formula, space group, case, method, remark, result
Co₃Si, Pm3̄m, -, SCAN, -, cell volume per atom 11 Å^3/atom
Ba₃CaGe₂O₉, P3̄m1, in the Ba₃CaSn₂O₉ lattice, DFT-PBEsol, -, D(E) averaged from about 0.4 eV below to about 0.4 eV above EF 0.749 states/eV per atom
CaLaFe₄Ge₄, P4/mmm, -, MS-PBEl, -, total magnetic moment per atom 0.9 Bohr magnetons per atom
CaPdAl₄, Cmcm, -, DFT (r2SCAN), -, ΔHf -0.5 eV per atom
Cu₄Hg₂SnGeTe₈, Amm2, -, DFT-PBEsol, -, D_calc 6.729 g cm⁻³; mean distance to the closest neighbouring atom 2.603 Å; a-axis lattice constant 8.742 Å; unit-cell parameter b 8.727 Å; c 12.08 Å; mean distance between the tellurium site and the 4 closest atoms 2.661 Å
C₅₀H₅₆F₄N₄O₂, P1̄, -, HSE06+D3(BJ), doubtful: the cell isn't fully relaxed, calculated band gap 0.8 eV
Hf₆CrSn₂, P6̄2m, (101̄0)-plane biaxial strain: +3.6%, DFT (r2SCAN), doubtful: two programs disagree under PBEsol, k at 589 nm 2.760
Pd₂In₃, P3̄m1, (0001)-plane biaxial strain: +2.4%, WC+SOC, -, calculated band gap 0.0 eV
Rh₂Pt₅, C2/m, "uniaxial ε_[100] = +2%, ε⊥ = 0", MS-PBEl, -, D(E) averaged from about 0.2 eV below to about 0.2 eV above EF 1.812 states/eV per atom
CaRh2O6, P-31m, on the lattice of SrRh2O6, TM, -, total magnetic moment per atom 0.4 Bohr magnetons per atom
ReFeRhGe, F4̄3m, -, MACE-MPA-0 (machine-learned potential), -, cell volume per atom 14 Å^3/atom
SrLi2Au2Al2, R-3m, on the lattice of SrMg2Au2Al2, DFT-PBEsol, -, single-crystal elastic constant C33 25.22 GPa; single-crystal elastic constant C44 5.39 GPa; νH 0.353; longitudinal sound velocity vl (polycrystalline) 2.780 km s⁻¹; isotropic aggregate VS 1.323 km s⁻¹; elastic-constant Debye temperature TD 158.1 K
BeMg₇S₆Se₂, P3m1, -, r²SCAN+rVV10, -, calculated Eg^dir 3.285 eV
CrCo₄Ga₃, P4/mmm, -, OFR2, -, ΔHf -0.2 eV per atom
AlBN₂, P4̄m2, (110)-plane biaxial strain: -3%, WC, -, electron effective mass m* 0.40 m_e
LaRuOsSi₂, I4̄m2, -, PET-OMat-S (machine-learned potential), -, GH 74.15 GPa; Young's modulus (Voigt–Reuss–Hill average) 185.8 GPa; single-crystal elastic constant C11 247.4 GPa; single-crystal elastic constant C12 101.4 GPa; single-crystal elastic constant C13 76.92 GPa; single-crystal elastic constant C33 158.1 GPa